Simulation summary

r²SCAN+rVV10 run on RbIF (#139) finished: calculated energy band gap = 1.60 eV
DFT-PBEsol run on LaMn2 (Fd-3m) (remark: not the ground state) finished: mean atomic volume = 16.6 Å3/atom